Simulation summary

Within harmonic transition-state theory on optB88-vdW//rev-vdW-DF2, the reaction CHC(O)CC(O)O* + O* → CC(O)CC(O)O* + OH* on the Ir(100) surface (remark: the same calculation in rev-vdW-DF2 missed its lab check on barriers; a lower minimum lies just before the saddle) is found to have a log10 of the forward rate constant in s⁻¹ (200 °C, per site at unit coverages) of 6.2, a log10 of the forward rate constant in s⁻¹ (300 °C, per site at unit coverages) of 7.4 and a log10 of the forward rate constant in s⁻¹ (400 °C, per site at unit coverages) of 8.2.

Within harmonic transition-state theory on rev-vdW-DF2, the reaction N2O* → NO* + N* on Mo(110) precovered with 1.7 PhEt per nm² (1.75 nm² cell, PhEt: ethylbenzene) (remark: this method missed its lab check on clean surfaces' barriers; it may split as it lands; the search may have missed a lower arrangement of the layer) is found to have a log10 of the forward rate constant in s⁻¹ (200 °C) of 8.1, a log10 of the forward rate constant in s⁻¹ (300 °C) of 9.0 and a log10 of the forward rate constant in s⁻¹ (400 °C) of 9.6.

Within harmonic transition-state theory on RPBE//rev-vdW-DF2, the reaction CHC* → CH* + C* on Sc/Si-terminated ScSi(010) (axes c < a < b) is found to have a log10 of the forward rate constant in s⁻¹ (200 °C) of -5.4, a log10 of the forward rate constant in s⁻¹ (300 °C) of -2.2, a log10 of the forward rate constant in s⁻¹ (400 °C) of 0.1 and a log10 of the backward rate constant in s⁻¹ (300 °C, per site at unit coverages) of 4.9.

the reaction Ru(dmbd)(CO)* → Ru(CO)* + dmbd* on Al/Ru-terminated RuAl(110) (dmbd: 2,3-dimethylbutadiene) was studied in harmonic transition-state theory on RPBE//rev-vdW-DF2 (remark: close to its periodic image, so may depend on the cell's size), where its log10 of the forward rate constant in s⁻¹ (200 °C) equals -0.2, its log10 of the forward rate constant in s⁻¹ (300 °C) equals 2.1, its log10 of the forward rate constant in s⁻¹ (400 °C) equals 3.7 and its log10 of the backward rate constant in s⁻¹ (300 °C, per site at unit coverages) equals 9.1.